Simulation summary

rev-vdW-DF2//r2SCAN+rVV10 gives tricarbonyl(trimethylenemethane)ruthenium adsorbed on a full inhibitor layer of 1,2-ethanedithiol (bound by ethanedithiol → C2H5S2* + ½ H2; 3.4 per nm²), less one molecule per cell, on clean TiN(100) (1.78 nm² cell) (remark: not checked against measurements; the reference layer relaxed to a lower form) an E$_{ads}$ of the molecule (negative = bound) of -0.72 eV.
optB88-vdW//r2SCAN+rVV10 gives tetrakis(dimethylamido)hafnium adsorbed on a full inhibitor layer of (dimethylamino)trimethylsilane (bound by SiMe3(NMe2) → SiC3H9* + C2H6N*; 1.2 per nm²) on W(110)-(2×1)-O (0.5 ML, threefold hollow sites) (1.70 nm² cell) (remark: not checked against measurements) an E$_{ads}$ of the molecule (negative = bound) of -1.08 eV.
ωB97M-V//r2SCAN+rVV10 gives HfCl4 adsorbed on a full inhibitor layer of aniline (bound by aniline → aniline*; 3.3 per nm²) on amorphous HfO$_{2}$ slab terminated by 6.7 F per nm² (1.19 nm² cell) (remark: not checked against measurements; one patch of a glass that a learned potential made; the slab has a lower form) an E$_{ads}$ of the molecule (negative = bound) of -0.63 eV.
ωB97M-V//r2SCAN+rVV10 gives tetrakis(dimethylamido)hafnium adsorbed on a full inhibitor layer of octylphosphonic acid (bound by OctPO3H2 + OH* → PC8H18O3* + H2O; 4.1 per nm²), less one molecule per cell, on a-SiO$_{2}$ with an OH site density of 4.1 sites/nm² (1.45 nm² cell) (remark: not checked against measurements; one patch of a glass that a learned potential made; the reference layer relaxed to a lower form; the slab has a lower form) an E$_{ads}$ of the molecule (negative = bound) of -0.97 eV.